Computed values

At the rev-vdW-DF2 level, Al(iPr-amd) adsorbed on Al-terminated Ni2Al3(10-11) (iPr-amd: N,N'-diisopropylacetamidinate) shows a shortest bond from adsorbate Al to surface Al of 2.50 Å, a shortest bond from adsorbate C to surface Al of 2.08 Å, a shortest bond from adsorbate N to surface Al of 2.03 Å, a Al-C bond length within the adsorbate of 2.51 Å, a longest C-C bond length within the adsorbate of 1.54 Å and a Al-N bond length within the adsorbate of 1.99 Å.

At the rev-vdW-DF2 level, Al(N(CH3)2)3 adsorbed on Al/Sc-terminated Al3Sc(111) precovered with 15.3 Al per nm² (2.03 nm² cell) (remark: the surface itself rearranges) shows a shortest bond from adsorbate Al to surface Al of 2.74 Å, a shortest bond from adsorbate N to surface Al of 1.97 Å, a longest Al-N bond length within the adsorbate of 1.99 Å and a longest C-N bond length within the adsorbate of 1.49 Å.